pristine W(110), HfCl4 adsorbed on a full inhibitor layer of trichloro(propyl)silane (bound by Si(nPr)Cl3 → SiC3H7* + 3 Cl*; 1.3 per nm²), less one molecule per cell,, surface cell area 1.48 nm² | r2SCAN+rVV10 (remark: not checked against measurements) | molecular adsorption energy (negative if bound) -3.07 eV
bare TiN(100), MoO2Cl2 adsorbed on a full inhibitor layer of hexanethiol (bound by HexSH → C6H13S* + ½ H2; 5.6 per nm²), less one molecule per cell,, 1.78 nm² cell | rev-vdW-DF2//r2SCAN+rVV10 (remark: not checked against measurements) | molecular adsorption energy (negative if bound) -2.68 eV
methylated amorphous SiO2 (a model of SiOCH), with 2.8 Si-CH3 and 1.4 OH per nm², C6H6 adsorbed, 1.45 nm² cell | ωB97M-V//r2SCAN+rVV10 (remark: not checked against measurements; one patch of a glass that a learned potential made; the slab may have a lower form) | molecular adsorption energy (negative if bound) -0.65 eV
a-Al₂O₃ (7.2 OH/nm²), MoCl5 adsorbed on a full inhibitor layer of iodoethane (bound by EtI + H* → C2H5* + HI; 4.5 per nm²), surface cell area 1.11 nm² | HSE06-D3(BJ)//r2SCAN+rVV10 (remark: not checked against measurements; one patch of a glass that a learned potential made; the slab has a lower form) | molecular adsorption energy (negative if bound) -1.29 eV